Simulation summary

Within harmonic transition-state theory on optB88-vdW//rev-vdW-DF2, the reaction SiH2Cl2* → SiHCl2* + H* on Ru/Si-terminated CsCl-type RuSi(110) precovered with 6.2 CO per nm² (0.97 nm² cell) (remark: the same calculation in rev-vdW-DF2 missed its lab check on clean surfaces' barriers) is found to have a base-10 logarithm of the forward reaction rate constant in s⁻¹ at 200 °C of 6.4, a base-10 logarithm of the forward reaction rate constant in s⁻¹ at 300 °C of 7.6, a base-10 logarithm of the forward reaction rate constant in s⁻¹ at 400 °C of 8.4, a log₁₀(k_−1/s⁻¹), reverse step, per site with θ = 1 for each reacting adsorbate, T = 300 °C of 4.5 and a log10(reaction probability per collision from the gas) at 300 °C, site blocking by the layer ignored of -1.0. A complex of substitutional nitrogen on the oxygen site and substitutional tin on the gallium site in beta-Ga2O3 (charge +1, spin 1/2, on the Ga site with 6 O at a mean 2.00 Å and the O site with 3 Ga at a mean 1.87 Å, about Cs symmetry, nucleus: Sn with 5 O at 2.03 to 2.11 Å and 1 N at 2.05 Å, part of the defect, 2.05 Å from the atom with the most spin) was studied in DD-PBE0 on HSE06 geometries (remark: the isotropic part lacks core polarization), where its isotropic component of the tin-119 hyperfine tensor equals 341 MHz and its ¹¹⁹Sn dipolar hyperfine coupling T (A∥ = a_iso + 2T) equals 10.3 MHz. the reaction CH3OH* → CH3* + OH* on Ru(10-15) precovered with 0.6 cymene per nm² (1.69 nm² cell, cymene: p-cymene) was studied in harmonic transition-state theory on optB88-vdW//rev-vdW-DF2 (remark: the same calculation in rev-vdW-DF2 missed its lab check on clean surfaces' barriers; the search may have missed a lower arrangement of the layer), where its base-10 logarithm of the forward reaction rate constant in s⁻¹ at 200 °C equals -1.5, its base-10 logarithm of the forward reaction rate constant in s⁻¹ at 300 °C equals 1.2, its base-10 logarithm of the forward reaction rate constant in s⁻¹ at 400 °C equals 3.1, its log₁₀(k_−1/s⁻¹), reverse step, per site with θ = 1 for each reacting adsorbate, T = 300 °C equals -11.2 and its log10(reaction probability per collision from the gas) at 300 °C, site blocking by the layer ignored equals -6.9. Within DFT-r2SCAN, one impact of a neutral 25 eV Ar atom on bare monoclinic HfO2(-111) (incident at 30° from the normal, on a line that passes 0.55 Å from Hf 1.2 Å below the top and 1.68 Å from O 0.6 Å below the top, slab at 0 K, at the moment of the greatest force on the projectile) (remark: not checked against measurements; one trajectory, not a mean) is found to have a potential energy U, with U = 0 for the slab at rest and the projectile infinitely far away of 19.02 eV. An O atom (bonded to 4 Zn; 3.18 Å from the defect) at interstitial H (charge +1; as a hydroxyl; nearest metals Zn at 2.3 Å, Zn at 2.4 Å, Ga at 2.5 Å, Zn at 2.5 Å and Zn at 2.5 Å) in amorphous Ga-Zn-O with Ga:Zn = 1:2 was studied in HSE06 on r2SCAN geometries (remark: such values missed their lab check; a learned potential made the glass), where its ¹⁷O NMR quadrupolar coupling parameter C_Q equals -2.38 MHz. Within r2SCAN molecular dynamics, a primary knock-on nitrogen atom in BN (hexagonal BN structure, bonded to 3 B, 192-atom cell at 0 K, at r2SCAN+rVV10's lattice, kicked about 3° off [-1010], 3° from pointing at a bonded neighbour, on a line that passes 0.1 Å from the B atom 1.4 Å ahead, one trajectory after a recoil of 88.7 eV) is found to have a number of surviving B vacancies of 0.00, a number of surviving N vacancies of 1, a number of surviving interstitials, off-site atoms and antisites of 2, a number of atoms relocated to another lattice site of their own species of 1 and a final displacement of the primary knock-on atom of 0.0 Å. A complex of substitutional zinc on the aluminum site and substitutional zirconium on the aluminum site in sapphire (Al2O3) (charge -1, spin 1/2, about C1 symmetry, nucleus: Al with 6 O at 1.81 to 2.00 Å, 3.29 Å from the atom with the most spin) was studied in r2SCAN on HSE06 geometries, where its e²qQ/h of ²⁷Al equals -4.03 MHz and its net spin within the atom's Voronoi cell equals 0.005 electrons. V_As near the In0.5Al0.5As/In0.5Ga0.5As(001) interface, with the In0.5Al0.5As pseudomorphic (3.7 Å into the In0.5Ga0.5As from interface 1, at a site bonded to 2 Ga + 2 In) was studied in DFT-HSE06 (remark: one site in one model; one charge is only metastable; the defect moves or rebonds away from this site; not converged with the cell's size; this method missed its lab check), where its E(-1/-3) − EV, with EV of In0.5Ga0.5As equals 1.08 eV, its (-1/-3) charge transition level below the CBM of In0.5Ga0.5As equals -0.57 eV, its E(-1/-3) − EV, with EV of In0.5Al0.5As equals 1.31 eV, its (-1/-3) charge transition level below the CBM of In0.5Al0.5As equals 0.03 eV, its E(-2/-3) − EV, with EV of In0.5Ga0.5As equals 0.99 eV and its (-2/-3) charge transition level below the CBM of In0.5Ga0.5As equals -0.48 eV. Be on Ga's site next to a vacancy of As in zinc-blende GaAs (F-43m) (charge 0, Cs symmetry, local vibrational mode: the 3rd highest of 3) was studied in DFT-r2SCAN, where its KE(defect Be)/KE(mode) equals 0.84, its fraction of the mode's kinetic energy on an As atom 2.21 Å from the defect's Be (largest fraction among 3 such atoms) equals 0.03, its proportion of the vibrational mode's kinetic energy carried by an As neighbour 2.21 Å away from the Be of the defect (2nd greatest share of 3 such neighbours) equals 0.03, its fraction of the mode's kinetic energy on an As atom 2.21 Å from the defect's Be (3rd largest fraction among 3 such atoms) equals 0.03 and its vibration angle of the defect's Be atom from a ⟨111⟩ direction equals 0 °. Within HISS, the S-decorated V_N near the interface between SiO2 and the polar GaN surfaces (1.3 Å into the GaN from interface 1, the Ga face, (0001), of GaN against SiO2) (remark: one site in one model; the defect moves or rebonds away from this site; not checked against measurements) is found to have an energy gain on capture of a free S atom (positive if bound) without change of the charge state +1 of 5.44 eV. A Si atom (bonded to 2 O at 1.59 to 1.60 Å, 1 H at 1.65 Å and 1 Si at 2.30 Å; bonded to the added H; 0.2 Å into the Si from the Si/SiO2 interface at the channel's upper face) at interstitial H (charge +1; 0.9 Å into the Si from the Si/SiO2 interface at the channel's upper face) in a stack of (001) silicon with HfO2 over an interlayer of SiO2 was studied in DFT-HSE06 (remark: one small model of the interface), where its net charge on Si from ground-state IAO population analysis equals 1.29 e. Within HSE06-D3(BJ)//r2SCAN+rVV10, the etch step CH3F(g) → CH3 (on 1 O) + F (on 2 Sr), with the surface's Ti-O parted (CH3F breaking its C-F bond) on bare (001) face of tetragonal-phase SrTiO3, terminated by a SrO plane (1.21 nm² cell) (remark: not checked against measurements) is found to have an adsorption energy before reaction (negative if bound) of -0.45 eV and a product energy with respect to the separated reactants of -1.72 eV. Within r2SCAN+rVV10, the reaction NH2* + N2H4 → NHNH2* + NH3 (surface group's replacement) on amorphous Si2N2O with 1.7 NH2, 3.4 OH and 3.4 NH per nm² (1.18 nm² cell) (remark: one patch of a glass that a learned potential made) is found to have a TS bond length of the new H-N bond of 1.23 Å, a TS bond length of the new Si-N bond of 1.99 Å, a saddle-point distance R(N···H) of the bond broken in the reaction of 1.36 Å, a saddle-point distance R(Si···N) of the bond broken in the reaction of 1.91 Å and a TS imaginary frequency (lower bound) of 1166 cm^-1. an isolated slab with 6 metal-atom layers built from bulk P21/c ZrO2 in the (-111) orientation (with 2 H2O taken up on each face, doped with 1 Si for Zr per 44 Å² cell, dopants in the middle layers) was studied in r2SCAN on r2SCAN+rVV10 geometries (remark: not checked against measurements), where its solution energy with α-cristobalite consumed and monoclinic ZrO2 released equals 2.120 eV per Si. Within r2SCAN with a full core hole, an O atom (neighbours Zn at 1.95 Å (which has 4 O), Zn at 1.98 Å (4 O), In at 2.13 Å (5 O), Zn at 2.21 Å (4 O); 2.35 Å from the defect) at an O vacancy (charge +2; the missing O was bonded to 2 In and 2 Zn; nearest metals In at 2.2 Å, Zn at 2.5 Å, Zn at 2.5 Å, Zn at 2.9 Å and Zn at 3.2 Å) in In-Ga-Zn oxide (amorphous, 5:1:6 metal atomic ratio) (1 eV broadening, energy scale calibrated to ZnO's measured peak) (remark: such values missed their lab check; a learned potential made the glass; includes a lasting rearrangement of the glass) is found to have a photon energy at which the O K-edge absorption cross section first reaches 0.25 Mb of 531.77 eV, a spectral centroid Ec of the oxygen K-edge absorption in the range 528 to 548 eV of 538.15 eV, a 1st peak energy in O K-XANES (of 2 peaks) of 534.5 eV and an energy position of oxygen K-edge XANES peak 2 of 2 of 547.2 eV. rock salt AlN with Be on 16.7% of the cation sites and Sn on 16.7% of the cation sites (stress-free, one quasi-random Al32Be8Sn8N48 cell) was studied in r2SCAN+rVV10, where its effective coordination number of nitrogen equals 5.0 and its mean bond length at N sites equals 1.996 Å.